{"compound": "the aqueous reaction H3PO4 + SiH(OH)(SiH3)2 → H2O + P(O)(OH)2(OSiH(SiH3)2)", "system": "undissociated molecules at 1 mol/L in pure water, no explicit solvent", "method": "PBE0-D3(BJ)/SMD//B3LYP-D4", "remark": "checked against only a few measurements", "ΔG at 25 °C [kJ/mol]": 2.5}
{"compound": "formation of Ti(OH)₃(NH₂) and TiF(OH)₃ from HF and Ti(OH)₃(NHTi(OH)₃) in an aqueous medium", "system": "1 molar in pure water, molecules treated as undissociated, explicit solvent omitted", "method": "DLPNO-CCSD(T)/CBS//B3LYP-D4 plus ωB97M-V/SMD solvation", "remark": "checked against only a few measurements; the continuum hydrates HF too weakly", "ΔG at 25 °C [kJ/mol]": -113.6}
{"compound": "formation of NH₃ and SiCl(OH)₃ from HCl and Si(OH)₃(NH₂) in aqueous solution", "system": "1 molar in pure water, molecules treated as undissociated, explicit solvent omitted", "method": "ωB97M-V/C-PCM//B3LYP-D4", "remark": "checked against only a few measurements", "ΔG at 25 °C [kJ/mol]": -34.8}
{"compound": "aqueous reaction H2O + H4O6Si4 (SMILES O1[SiH]2O[SiH]3O[SiH]1O[SiH](O2)O3) → H6O7Si4 (SMILES O[SiH]1O[SiH]2O[SiH](O)O[SiH](O1)O2)", "system": "1 molar in pure water, molecules treated as undissociated, explicit solvent omitted", "method": "LC-ωPBE-D3(BJ)/SMD//B3LYP-D4", "remark": "checked against only a few measurements", "ΔG at 25 °C [kJ/mol]": -52.0}
{"compound": "formation of PH₃ and Ga(OH)₃(H₂O) from H₂O and Ga(OH)₂(PH₂)(H₂O) in aqueous solution", "system": "1 molar in pure water, molecules treated as undissociated, explicit solvent omitted", "method": "ωB97M-V/C-PCM//B3LYP-D4", "remark": "checked against only a few measurements", "ΔG at 25 °C [kJ/mol]": -21.0}
{"compound": "formation of GeH₃(NH₂) and GeF(OH)₃ from HF and Ge(OH)₃(NHGeH₃) in aqueous solution", "system": "1 molar in pure water, molecules treated as undissociated, explicit solvent omitted", "method": "PBE0-D3(BJ)/SMD//B3LYP-D4", "remark": "checked against only a few measurements; the continuum hydrates HF too weakly", "ΔG at 25 °C [kJ/mol]": -34.4}
{"compound": "the aqueous reaction HF + GeHF(SiH3)2 → GeF2(SiH3)2 + H2", "system": "undissociated molecules at 1 mol/L in pure water, no explicit solvent", "method": "LC-ωPBE-D3(BJ)/SMD//B3LYP-D4", "remark": "checked against only a few measurements; the continuum hydrates HF too weakly", "ΔG at 25 °C [kJ/mol]": -36.3}
{"compound": "formation of CH₃COOH and Si(OSiH₃)₄ from CH₃C(O)OOH and Si(SiH₃)(OSiH₃)₃ in aqueous solution", "system": "1 molar in pure water, molecules treated as undissociated, explicit solvent omitted", "method": "r2SCAN-D4/SMD//B3LYP-D4", "remark": "checked against only a few measurements", "ΔG at 25 °C [kJ/mol]": -530.1}